trigonal ordered Ge$_{0.75}$Si$_{0.25}$ (P3, #143), antimony at the silicon position (Sb$_\text{Si}$) (site 1 of 3), with 16.7% antimony; optPBE-vdW; calculated HOMO-LUMO gap: 0.000 eV
Ba2MgAg3Zn4 (P-4m2), neutral Ag interstitial, 30-atom cell, from the pure elements; PET-MAD-S 1.6 (machine-learned potential); E$_{form}$: 0.5 eV
trigonal yttrium fluoride (P-3c1, #165), neutral interstitial lithium atom (Li$_\text{i}$), 24-site supercell; r²SCAN (remark: doubtful: the reference from which the result counts may be unsound); maximum displacement of a host atom from its unrelaxed position: 0.964 Å
orthorhombic barium titanate (Amm2, #38), iridium at the titanium position (Ir$_\text{Ti}$), 1/6 substitution; HSE06; energy of substitution: 8.0 eV
tetragonal Ca$_5$AuZn$_4$ intermetallic (P4/mmm, #123), (110) surface, 7.6 Å thick; SG4; work function Φ: 2.9 eV
orthorhombic Ti$_5$NbIr$_6$ intermetallic (Immm, #71), (001) surface, 12.2 Å thick; HSE06; work function Φ: 4.5 eV
InGaO2 (R-3m); MACE-MPA-0+D3(BJ) (machine-learned potential); volume per atom: 13 Å^3/atom
monoclinic Ba$_2$SiO$_2$S$_2$ (P2$_1$/m, #11), (010) surface, 15.1 Å thick; MS-PBEl (remark: doubtful: it includes the strain energy of another functional's geometry); specific surface energy: 0.4 J/m^2
tetragonal zirconium nitride (Zr$_4$N$_3$) (I4/mmm, #139), neutral interstitial oxygen atom (O$_\text{i}$), 35-site supercell; LDA; average DOS within approximately ±0.4 eV of the Fermi level: 0.433 states/eV per atom
TiCo2Al, (100) film, about 9 Å thick (on the ordered crystal's own axes), with Ni for the outermost Al; r²SCAN (remark: doubtful: the cells may be in different spin or electronic states, so their differences needn't come from the stated change); work function Φ: 4.0 eV
orthorhombic In$_4$B$_4$P$_2$Sb$_3$As$_3$ (Fmm2, #42); MS-PBEl (remark: doubtful: it includes the strain energy of another functional's geometry); enthalpy of mixing ΔH$_{mix}$ from the P-4m2 end members In$_2$B$_2$PSb$_3$ and In$_2$B$_2$PAs$_3$: -1.053 meV atom⁻¹
orthorhombic Fe$_3$CoPtNi$_3$ intermetallic (Fmmm, #69), copper at the nickel position (Cu$_\text{Ni}$) (site 1 of 3), with 16.7% copper; optB88-vdW; average DOS within approximately ±0.4 eV of the Fermi level: 0.902 states/eV per atom; spin polarization near the Fermi level: -42.62 %; maximum local spin moment: 2.701 Bohr magnetons